## CsIBr₂ (R-3m)
vdW-DF3-opt1 results
formation energy per atom: -1.4 eV/atom

## Y₂AuSi₂ (P4/mbm), (100)-oriented surface, 10.2 Å thin film
v2-sregTM results
work function Φ: 3.1 eV

## B₆PAs₃Sb₂ (P3m1), As-site Si (site 1 of 3), 1 out of 12
r2SCAN meta-GGA results
energy of substitution: 0.6 eV

## La6GeAs3S2 (P-1), Al substituting for As (site 2 of 2), 1 in 9
r2SCAN meta-GGA results
energy of substitution: 4.2 eV

## L12 MgPt₃, neutral vacant Mg site, 32 atoms/cell
HSE06 hybrid DFT results
density of states within about 0.4 eV of the Fermi energy: 0.659 states/eV per atom

## RaAs₂O₆ (P-31m), (10-11)-oriented surface, 10.4 Å thin film
r²SCAN+rVV10 results
electron affinity (EA): 3.3 eV

## Au4In4SnBi3 (Pm)
r2SCAN meta-GGA results
K0: 49 GPa

## LiO2 (Pbca), (001) surface, 11.0 Å film
SevenNet-0 (machine-learned potential) results
surface energy γ: 0.4 J/m²

## LiH2N, neutral H vacancy in a sheet, 48-atom cell
DFT-LDA results
computed largest energy gap near the Fermi level: 2.571 eV
computed highest occupied to lowest unoccupied eigenvalue gap: 0.117 eV

## Cu₃Ge (P6₃/mmc)
SevenNet-0 (machine-learned potential) results
volume per atom: 13 A^3/atom

## melilite-type K₂CoV₂O₇, O-site F (next to 2 V), 1 out of 14
r2SCAN meta-GGA results
length of lattice vector a: 8.450 Å
lattice parameter c: 5.604 Å
average nearest-neighbor distance at the 2-coordinate dopant site: 1.912 Å
relative variation of the volume per atom: 1.212 %

## Li₆La₂Ag₇Au (Pm)
DFT (PBEsol) results
density of states within about 0.4 eV of the Fermi energy: 0.432 states/eV per atom
alloy formation enthalpy from the R-3m parent compounds Li₃LaAg₄ and Li₃LaAu₄: -11.87 meV/atom

## SrScCuSSe₂ (Cmcm), (110)-oriented surface, 3.7 Å thin film
PET-MAD-S 1.6 (machine-learned potential) results
surface energy γ: 0.7 J/m²

## Ti₄Ru₅Ga (P4/mmm)
HISS results
density of states within about 0.4 eV of the Fermi energy: 0.171 states/eV per atom

## Hf₆VZn₅ (Cmmm)
DFT (PBEsol) results
density of states within about 0.4 eV of the Fermi energy: 0.872 states/eV per atom
spin polarisation near the Fermi level: -13.19 %
Voigt–Reuss–Hill shear modulus: 43.94 GPa
Young's modulus (Voigt–Reuss–Hill average): 118.0 GPa
largest atomic spin magnetic moment: 0.783 μB
ν (Hill average): 0.343

## Cd4ZnSe2S3 (P1)
HSE06 hybrid DFT results
formation energy per atom: -0.8 eV/atom

## CaCo2SiP (I4mm), Fe substituting for Co, 1 in 10
SevenNet-0 (machine-learned potential) results
energy of substitution: 0.2 eV

## perovskite ZnGeO₃ (Pnma)
HSE12s results
computed VBM–CBM gap: 4.5 eV

## MgCoO₃ (R-3), (0001)-oriented surface, 18.0 Å thin film
optPBE-vdW results
magnetization M: 0.2 Bohr magnetons per atom

## Sr₂LaCu₉ (C2/m)
HSE03 results
density of states within about 0.4 eV of the Fermi energy: 0.440 states/eV per atom

## Sr₂AuCu (P2₁/m), Sr-site Hf (next to 3 Au and 4 Cu), 1 out of 16
DFT (PBEsol) results
density of states within about 0.4 eV of the Fermi energy: 0.572 states/eV per atom

## BeCdSe₂ (Pna2₁), (100)-oriented surface, 13.5 Å thin film
r2SCAN meta-GGA results
computed VBM–CBM gap: 2.4 eV

## IrPdCuGa (F-43m), Cd substituting for Ga, 1 in 8
DFT (PBEsol) results
density of states within about 0.4 eV of the Fermi energy: 0.508 states/eV per atom

## Rh₇In₃ (C2/m), (100)-oriented surface, 13.7 Å thin film
vdW-DF-cx results
density of states within about 0.2 eV of the Fermi energy: 1.341 states/eV per atom